DFT results

DFT-PBE predicts that a neutral Te vacancy (site 5 of 5) in In7Te10 (space group R32) (34-atom cell, In-rich) (remark: doubtful: it includes the strain energy of another functional's geometry) has a formation energy E_f of 0.88 eV.

DFT-PBE predicts that Mg4Ge2SnSiN8 (space group P1) has a Mg2GeSiN4–Mg2GeSnN4 mixing energy (Pc endmembers as reference) of 18.80 meV atom⁻¹.